At the DFT (r2SCAN) level, CeBePuN3 (P21/m, no. 11) shows a volume of 14 Å³/atom.
At the r²SCAN+rVV10 shifted to the HSE06 gap level, KRhRuCl6 (P312, no. 149) shows an ordinary refractive index at 589 nm of 4.21 and a real part of the refractive index for E ∥ c at 589 nm of 2.23.
According to r²SCAN+rVV10, Cs2ZnCrS4 (Fddd, no. 70) has a mean Cr spin magnetic moment including the spin polarization it induces of 2 Bohr magnetons.
According to DFT (r2SCAN), MgPtCuGa (F-43m, no. 216) has a Re(ε) at 633 nm of -8.5 and an ε″(633 nm) of 3.8.
According to r²SCAN+rVV10, CrVSe4 (P2/m, no. 10) has a principal EFG component Vzz at the Cr site of -3.65 ×10²¹ V/m², a ηQ(Cr) of 0.23, an absolute value of eQV_zz/h at the chromium nucleus of 13.2 MHz, a highest ν_NQR(Cr) of 6.67 MHz, a principal EFG component Vzz at the V site of -3.26 ×10²¹ V/m² and a ηQ(V) of 0.63.
According to r²SCAN+rVV10 shifted to the HSE06 gap, C19H13N (P-1, no. 2) has a long-wavelength refractive index of 1.95, a high-frequency dielectric constant of 3.80, a refractive index n (λ = 589 nm) of 2.04, a Δn(λ → ∞) of 0.256, a birefringence Δn at 589 nm of 0.301 and an Abbe number (νd) of 13.
At the DFT (r2SCAN) level, MgPt3Ga3 (R-3, no. 148) shows a density of states at the Fermi level of 0.26 per eV per atom.
At the hybrid DFT (HSE06) level, K4NpS5 (I4/m) shows a computed electronic band gap of 1.5 eV.